Calculations on LiCr2F6 (space group C2/c) with r2SCAN+U yield a crystal density of 3.74 g/cm3 and an energy above the convex hull of competing phases of 4 meV/atom.